We ran PBEsol on Ni2LaSi3 [P6/mmm, hexagonal] (+0.8% biaxial strain in the (0001) plane) and found that its strain along the (0001) plane normal is -0.541 %.